Computed values

Crystal  Space group  System  experiment  Theory  E_f [eV atom⁻¹]
Na7S2Cl3  P3m1  -  -  r²SCAN+rVV10  -1.64
Li4FeO5  I4/m  -  -  DFT (r2SCAN)  -1.67
Cs2CF6  Fm-3m  -  -  hybrid DFT (HSE06)  -1.89
TiCu4Au  F-43m  -  -  DFT (r2SCAN)  -0.15
sodium trifluoroberyllate  C2221  -  -  r²SCAN+rVV10  -3.32
KP8  P-1  -  -  r²SCAN+rVV10  -0.17
AuAl8  Cmmm  -  -  DFT (r2SCAN)  -0.09
BaIn2Ga2  I4/mmm  -  -  DFT (r2SCAN)  -0.51
cubic BaSnO3  Pm-3m  -  -  r²SCAN+rVV10  -2.56
NH4GaF4  I4/mcm  -  -  HSE06+D3  -1.71
Pd5HgSe  P4/mmm  -  -  DFT (r2SCAN)  -0.23
lithium hydrogen fluoride  Pnnm  -  LiHF2 (R-3m): formation enthalpy -225.22 kcal/mol (298 K)  DFT (r2SCAN)  -2.45
NiSi4P3  Pmmn  no spin  -  DFT (r2SCAN)  -0.20
3R-copper scandium oxide  -  -  -  r²SCAN+rVV10  -2.62
β1-PdZn  -  -  -  r²SCAN+rVV10  -0.60
sodium hydroselenide  Pmn21  -  NaHSe (phase not stated): formation enthalpy -27.8 kcal/mol, or -0.402 eV/atom (298 K)  DFT (PBEsol)  -0.58
SrNiCuGe  R3m  -  -  DFT (PBEsol)  -0.35
RbNbMoO6  P41  -  -  DFT (r2SCAN)  -2.50
tetragonal strontium bismuth tantalum oxide  -  -  -  DFT (r2SCAN)  -2.58
BaSr4Au2O8  I4/mmm  -  -  DFT (r2SCAN)  -2.19
Zr2In2Pb5C  P-3m1  -  -  DFT (r2SCAN)  -0.25
indium(II) telluride  R3m  -  InTe (I4/mcm): formation enthalpy -17.2 kcal/mol (298 K)  DFT (r2SCAN)  -0.48
Li2ZnGe  P63/mmc  -  -  r²SCAN+rVV10  -0.38
clinobarylite (BaBe2Si2O7)  -  -  -  DFT (r2SCAN)  -3.16